gas-phase reaction Cr(Me-amd)3 + H2O → Cr(OH)(Me-amd)2 + HMe-amd, Me-amd: N,N'-dimethylacetamidinato by r2SCAN-D4//PBE0-D3(BJ) (remark: not checked against measurements) => enthalpy change of the reaction at 298 K 67.9 kJ mol⁻¹
bare W(110), surface W atom (bonded to 10 W, and to Hf of the adsorbate; 0.1 Å below the adsorbate-free surface's top heavy atom) beside intact adsorbed HfF4, coverage 0.88 per nm² by RPBE ΔSCF on r2SCAN+rVV10 geometries (remark: its lab check passed, but had no case like this) => W 4f7/2 core-level binding energy (CLBE, Fermi-level reference, aligned to one measured peak) 30.78 eV, W 4f7/2 relative binding energy (substrate line set to zero) -0.61 eV
InGaZnO4 (R3m) with Sn on 11.1% of the Ga sites (1.4×10²¹ cm⁻³), crystal with Ga and Zn in separate layers, periodic array of neutral dopants, at the undoped r2SCAN lattice, no spin-orbit coupling by HSE06 on r2SCAN geometries (remark: this method missed its lab check) => optical effective mass along the c axis (undoped host, rigid bands, same electron concentration) 0.534 m_0, optical mass tensor component normal to c for undoped host bands rigidly filled to the same electron density 0.424 m_0
the gas-phase dissociative ionization e⁻ + Hf(NH2)2(NMe2)2 → Hf(NH2)2(NMe2) + NMe2⁺ + 2 e⁻ by ωB97M-V//ωB97X-D3(BJ) (remark: not checked against measurements; a ground state's spin is unsure; the ion is taken intact, though it has a lower isomer) => minimum energy thermochemically required for the reaction at 0 K 12.90 eV
clean NiAl(110) surface, C atom (in a molecule with no bond to the surface; bonded to 3 C and Ru; one of 2 alike) of intact adsorbed Ru(EtCp)2, coverage 1.08 per nm² by r2SCAN ΔSCF on r2SCAN+rVV10 geometries (remark: not checked against measurements) => initial-state part of the C 1s shift (relative to C bonded to 3 C and Ru in gaseous Ru(EtCp)2, after adding the adsorbate-free surface's work function) 0.59 eV
monoclinic InGaZnO$_4$ [No. 10], (Hf$_{\mathrm{In}}$–Vac$_{\mathrm{Ga}}$) defect complex, Ga and Zn ordered in rows, charge -1, spin 1/2, on the In site with 6 O at a mean 2.19 Å, about C1 symmetry, nucleus: Zn with 4 O at 1.95 to 2.00 Å, 1.96 Å from the atom with the most spin, the higher in isotropic coupling's size of 2 such by DD-PBE0 on HSE06 geometries (remark: the sign means little, as η is near 1) => quadrupole coupling constant of ⁶⁷Zn 10.1 MHz
cubic diamond (C), Li$_{\mathrm{i}}$ by r2SCAN with HSE06 band edges (remark: the carriers may be the host's own; a lower state may be missing; the host's gap may be too narrow) => transition level ε(0/1+) measured from the VBM 4.59 eV, transition level ε(0/1+) measured down from the CBM 0.71 eV
diamond cubic Si [Fd-3m], Zn on Si's site next to interstitial C, charge -1, spin 1/2, about C2v symmetry, nucleus: Zn with 1 C at 1.94 Å and 2 Si at 2.29 Å, part of the defect, 1.94 Å from the atom with the most spin by HSE (remark: a lower, rearranged state exists; the isotropic part lacks core polarization) => principal component of A(⁶⁷Zn) with the smallest absolute value -18.7 MHz, principal component of A(⁶⁷Zn) with the second-largest absolute value -20.3 MHz, ⁶⁷Zn principal hyperfine coupling constant (largest in magnitude) -26.0 MHz